AlIr2Zn (Fm-3m), (110) surface, 10.6 Å thick layer; r2SCAN; E_surf 2.30 J m⁻²
Ag2CdS3SeSi (Cm), Se-site As, substituted fraction x = 1/4; HSE06 (remark: doubtful); theoretical largest eigenvalue gap in the neighborhood of the Fermi level 0.900 eV
La4Zn3Si5 (P-6m2), Ga substituting for Zn (site 1 of 2), 1 in 9; PBEsol; substitutional energy -0.52 eV
Ag4Al3 (R-3m), (11-20) surface, 7.2 Å thick layer; EAM (force field); E_surf 1.08 J m⁻²
PdAu3In2 (C2/m); OFR2 (remark: doubtful: it includes the strain energy of another functional's geometry); ΔEf -0.21 eV per atom
PdPt14Ru (P4/mmm), neutral Ru on the Pt site (site 2 of 5), cell size N_atoms = 32; r2SCAN; average nearest-neighbor outward relaxation at the defect site -0.034 Å; largest atomic shift in the host crystal 0.045 Å
Cu6Pt5Zn (Immm), (001) surface, 5.7 Å thick layer; vdW-DF3-opt2; work function Φ 5.51 eV
ordered Sn0.125Ge0.875 (R3), neutral vacant Ge site (site 3 of 3), 32-atom supercell, Ge-rich conditions; LDA (remark: doubtful: it includes the strain energy of another functional's geometry); E_f 0.85 eV
BrClHTl (Cm); optB88-vdW; conduction-band effective mass 0.55 mₑ
RuCoCu2Al6 (P3m1), (11-20) surface, 8.2 Å film; r2SCAN; E_surf 1.70 J m⁻²
Mg9Si5 (P63/m), Mg-site Mo (11-fold site), substituted fraction x = 1/18; PBEsol; density of electronic states g(E) within roughly 0.4 eV on either side of the Fermi level 0.303 states/eV per atom
SnSi2Ge6C (Cm); BLYP (remark: doubtful: it includes the strain energy of another functional's geometry); ΔEf 0.31 eV per atom